formula & case & functional & remark & result \\
\hline
gaseous SnCl3(OtBu) & name: (tert-butoxo)trichlorotin & ωB97M-V//ωB97X-D3(BJ) & not checked against measurements; the ion is at best metastable & adiabatic ionization potential 9.49 eV \\
gaseous CH3NHNH & - & ωB97M-V//ωB97X-D3(BJ) & not checked against measurements & adiabatic ionization potential 7.00 eV \\
gaseous Co(CO)2(NO)(NH3) & name: amminedicarbonyl(nitrosyl)cobalt & B2GP-PLYP-D3(BJ)//ωB97X-D3(BJ) & not checked against measurements & adiabatic ionization potential 6.69 eV \\
gaseous GaH(SMe) & name: hydrido(methanethiolato)gallium & ωB97M-V//ωB97X-D3(BJ) & not checked against measurements & adiabatic ionization potential 6.83 eV \\
gaseous InI & name: indium monoiodide & r²SCAN-D4//ωB97X-D3(BJ) & not checked against measurements; the ion may have a lower form & adiabatic ionization potential 8.72 eV \\
gaseous BCl(NMe2)2 & name: chlorobis(dimethylamino)borane & PBE0-D3(BJ)//ωB97X-D3(BJ) & not checked against measurements & adiabatic ionization potential 7.80 eV \\
gaseous TiClBr3 & name: tribromochlorotitanium & B2GP-PLYP-D3(BJ)//ωB97X-D3(BJ) & not checked against measurements & adiabatic ionization potential 10.36 eV; electron affinity (vertical) 2.12 eV; adiabatic electron affinity E$_{ea}$ 2.63 eV; E(neutral) − E(anion) at the anion's equilibrium geometry 2.91 eV \\
gaseous GaMe2(NSi2H6) & name: (disilylamido)dimethylgallium & ωB97M-V//ωB97X-D3(BJ) & not checked against measurements & adiabatic ionization potential 8.55 eV; adiabatic electron affinity E$_{ea}$ 0.32 eV; E(neutral) − E(anion) at the anion's equilibrium geometry 1.39 eV \\
gaseous Zn(OCH2CF3) & name: (2,2,2-trifluoroethoxo)zinc & ωB97M-V//ωB97X-D3(BJ) & not checked against measurements & adiabatic IP (cation undergoes rearrangement) 8.29 eV \\
gaseous GaH2Cl & name: chlorodihydridogallium & ωB97M-V//ωB97X-D3(BJ) & not checked against measurements & adiabatic ionization potential 10.68 eV; electron affinity (vertical) 0.14 eV; adiabatic electron affinity E$_{ea}$ 0.70 eV; E(neutral) − E(anion) at the anion's equilibrium geometry 1.67 eV \\
gaseous AlMeF2 & name: difluoro(methyl)aluminium & r²SCAN-D4//ωB97X-D3(BJ) & - & adiabatic ionization potential 10.50 eV \\
gaseous CHFCHCH2 & - & ωB97M-V//ωB97X-D3(BJ) & not checked against measurements & adiabatic ionization potential 7.79 eV \\
gaseous ZrF3(SMe2) & name: (dimethyl sulfide)trifluorozirconium & ωB97M-V//ωB97X-D3(BJ) & not checked against measurements & adiabatic ionization potential 5.84 eV \\
gaseous Ir(OAc) & name: (acetato)iridium & ωB97M-V//ωB97X-D3(BJ) & not checked against measurements; a ground state's spin is unsure & adiabatic ionization potential 7.61 eV; electron affinity (vertical) 1.13 eV; EA_ad (rearranged anion structure) 1.75 eV; vertical detachment energy of the rearranged negative ion 2.19 eV \\
gaseous Nb(NtBu)H2 & name: (tert-butylimido)dihydridoniobium & CCSD(T)//ωB97X-D3(BJ) & not checked against measurements; a ground state's spin is unsure & adiabatic IP (cation undergoes rearrangement) 7.20 eV \\
gaseous ZrCl3I & name: trichloroiodozirconium & r²SCAN-D4//ωB97X-D3(BJ) & not checked against measurements & adiabatic ionization potential 9.77 eV; adiabatic electron affinity E$_{ea}$ 1.65 eV \\
gaseous ReMe4 & name: tetramethylrhenium & CCSD(T)//ωB97X-D3(BJ) & not checked against measurements & adiabatic ionization potential 6.22 eV; electron affinity (vertical) 0.54 eV; adiabatic electron affinity E$_{ea}$ 0.88 eV; E(neutral) − E(anion) at the anion's equilibrium geometry 0.98 eV \\
gaseous ZnClBr & name: bromochlorozinc & r²SCAN-D4//ωB97X-D3(BJ) & not checked against measurements & adiabatic ionization potential 10.69 eV; electron affinity (vertical) 0.39 eV; adiabatic electron affinity E$_{ea}$ 1.26 eV; E(neutral) − E(anion) at the anion's equilibrium geometry 2.49 eV \\
gaseous SnCl(C2H4) & name: chloro(ethylene)tin & ωB97M-V//ωB97X-D3(BJ) & not checked against measurements & adiabatic ionization potential 6.73 eV \\
gaseous MgClI & name: chloroiodomagnesium & B2GP-PLYP-D3(BJ)//ωB97X-D3(BJ) & not checked against measurements & adiabatic ionization potential 9.63 eV; electron affinity (vertical) 0.48 eV; adiabatic electron affinity E$_{ea}$ 1.16 eV; E(neutral) − E(anion) at the anion's equilibrium geometry 1.89 eV \\
gaseous Mo(C4H6)(CO) & name: (butadiene)(carbonyl)molybdenum & ωB97M-V//ωB97X-D3(BJ) & not checked against measurements; a ground state's spin is unsure & adiabatic ionization potential 6.55 eV; adiabatic electron affinity E$_{ea}$ 0.70 eV; E(neutral) − E(anion) at the anion's equilibrium geometry 0.73 eV \\
gaseous CHBrI & name: bromoiodomethyl radical & PBE0-D3(BJ)//ωB97X-D3(BJ) & - & adiabatic ionization potential 7.96 eV \\
gaseous RuEt(CO) & name: carbonyl(ethyl)ruthenium & ωB97M-V//ωB97X-D3(BJ) & not checked against measurements; a ground state's spin is unsure & adiabatic IP (cation undergoes rearrangement) 6.94 eV \\
gaseous NHCl2 & name: dichloroamine & B2GP-PLYP-D3(BJ)//ωB97X-D3(BJ) & not checked against measurements & adiabatic ionization potential 9.48 eV; EA_ad (anion is a loosely bound fragment complex) 2.32 eV; vertical detachment energy of the anion (weakly bound fragments) 4.29 eV \\